Calculated properties

Task: estimate the rev-vdW-DF2//r²SCAN+rVV10 result for the etch step (*Si)SiHF2 + HF(g) → *SiH + SiHF3(g) (HF breaking the last Si-Si back bond) on Si(111) with one H on each top Si atom (1.15 nm² surface cell) (remark: not checked against measurements).
Answer: E$_{ads}$ before reaction (negative = bound) -0.24 eV, ΔE$_{r}$ from isolated reactants to desorbed products -1.30 eV, E(adsorbed products) − E(separated reactants) -1.44 eV and desorption energy of the volatile product 0.14 eV

Q: What does r²SCAN+rVV10 give for the etch step (*O)Si(CH3)3 + H2O(g) → *OH + Si(CH3)3(OH)(g) (H2O breaking the last Si-O back bond) on α-cristobalite SiO$_{2}$(101) slab terminated by 4.9 single Si–OH groups per nm² of surface (1.63 nm² surface cell) (remark: not checked against measurements)?
A: The adsorption energy E$_{ads}$ before reaction (negative = exothermic) is -0.70 eV, the relative energy of the separated products (separated reactants = 0) is 0.40 eV, the final-state energy relative to the separated reactants (products still adsorbed) is -0.53 eV and the desorption energy E$_{des}$ of the volatile product is 0.93 eV.